Computed values

[DFT (r2SCAN)] ScTi2N in No. 65: ΔHf = -1.02 eV per atom
[DFT (r2SCAN)] spinel MnSc2S4: ΔHf = -1.91 eV per atom
[DFT (r2SCAN)] SrPd2Bi2 in No. 11: ΔHf = -0.64 eV per atom
[r²SCAN+rVV10] KZn(CO3)F in No. 188: ΔHf = -2.04 eV per atom
[DFT (r2SCAN)] CaTh4Bi5 in No. 71: ΔHf = -0.85 eV per atom
[r²SCAN+rVV10] YAgTe2 in P-421m: ΔHf = -1.08 eV per atom
[DFT (r2SCAN)] NaSrB12 in Fm-3m: ΔHf = -0.31 eV per atom
[r²SCAN+rVV10] BaY2Te4 in No. 62: ΔHf = -1.85 eV per atom
[r²SCAN+rVV10] K3BiO3 in P213: ΔHf = -1.55 eV per atom
[DFT (r2SCAN)] Tb2Ti2O7 in Fd-3m: ΔHf = -3.65 eV per atom
[DFT (r2SCAN)] Zn4O3S in No. 121: ΔHf = -1.41 eV per atom
[r²SCAN+rVV10] Pm6HgSe4 in No. 63: ΔHf = -1.67 eV per atom
[r²SCAN+rVV10] orthorhombic strontium zirconium trioxide in No. 62: ΔHf = -3.65 eV per atom; vs measured: formation enthalpy = -1767.3 kJ/mol (298 K)
[DFT (r2SCAN)] Mg2WN3 in No. 15: ΔHf = -0.94 eV per atom
[r²SCAN+U] MnZr2O6 in No. 12: ΔHf = -3.05 eV per atom
[r²SCAN+rVV10] Ag2MgSiTe4 in No. 82: ΔHf = -0.31 eV per atom